Compound, System, Theory, Remark, "Binding energy of the Ir 4f7/2 photoemission line (zero at the Fermi level, calibrated using one measured line) [eV]", Ir 4f7/2 relative binding energy (substrate line set to zero) [eV], Initial-state Ir 4f7/2 chemical shift referenced to the substrate signal [eV], Final-state component of the Ir 4f7/2 CLS (referenced to the substrate line) [eV]
bare (111)-oriented iridium surface, "surface Ir atom (bonded to 9 Ir, and to C of the adsorbate; 0.1 Å above the adsorbate-free surface's top heavy atom) beside reacted Ru(EtCp)2 (split into C14H17Ru (on Ir) and H (on Ir)), surface concentration Γ = 0.98 nm⁻²", r2SCAN ΔSCF on r2SCAN+rVV10 geometries, "its lab check passed, but had no case like this; other products may be lower", 60.61, -0.19, -0.32, 0.13